RuPdSi (P4/nmm), same cell size and shape as CoPdSi by TPSS => density of states within about 0.2 eV of the Fermi level 0.920 states/eV per atom
TiNb₃W₃Al (R3), under uniaxial strain of +1.5% in the [11-20] direction by DFT-HSE06 => density of states within about 0.2 eV of the Fermi level 0.395 states/eV per atom, energy relative to the unstrained cell 3.189 meV/atom, uniaxial stress, positive in tension 4.083 GPa
Ca3Ag2AsP3 (Cm) by BEEF-vdW => density of states within about 0.2 eV of the Fermi level 0.501 states/eV per atom
ScIrRu₂ (P4/mmm) by PBEsol+SOC => density of states within about 0.2 eV of the Fermi level 1.228 states/eV per atom
Cr₆Al₂O (P-3m1) by DFT-PBEsol => density of states within about 0.2 eV of the Fermi level 0.939 states/eV per atom
Ga (Pa-3) by DFT-PBEsol (remark: doubtful) => density of states within about 0.2 eV of the Fermi level 0.370 states/eV per atom
Pt4CoAl5 (P4/mmm), +4.5% shear strain between [001] and [100] by DFT-PBEsol => density of states within about 0.2 eV of the Fermi level 0.379 states/eV per atom, spin polarisation near the Fermi level 2.08 %, largest spin moment on one atom 0.683 μB, energy relative to the unstrained cell 8.330 meV/atom, shear stress 4.209 GPa
Ti2WSn (Cmcm), +0.75% shear strain between [010] and [001] by DFT-r2SCAN => density of states within about 0.2 eV of the Fermi level 0.341 states/eV per atom, energy relative to the unstrained cell 0.188 meV/atom, shear stress 0.458 GPa